Calculated properties

COTe in R3m was studied in r2SCAN+D3(BJ), where its volume per atom equals 27 Å³ per atom.